{"compound": "unsupported 4-cation-layer (010) slab cleaved from ferroelectric o-ZrO2 (Pca21)", "system": "polar along c, each face carrying 2 × 2 F in place of 2 O per 27 Å²", "method": "r2SCAN+rVV10", "remark": "not checked against measurements; the bare film is only metastable; it may have no barrier to the lower form; only metastable", "oxygen-to-fluorine substitution energy of the bare film per O replaced by 2 F (reactant HF, byproduct H2O, negative if favorable) [eV]": -2.562, "ionization energy shift with respect to the bare film (referenced to the bulk band edge, average of both faces) [eV]": 1.23}
{"compound": "free-standing Hf0.5Zr0.5O2 slab (parent phase: tetragonal P42/nmc, orientation: (110), cation layers: 6)", "system": "hkl relative to a 3.6 Å × 3.6 Å × 5.2 Å cell, alternating Hf and Zr cation planes, each surface covered with 1 NH3 per 26 Å² cell", "method": "one-shot HSE06 on r2SCAN+rVV10 orbitals and geometries", "remark": "not checked against measurements; the bare film is only metastable; it may have no barrier to the lower form; only metastable", "ΔE per adsorbed NH3 with respect to the clean film (negative when adsorption is favored) [eV]": -1.034}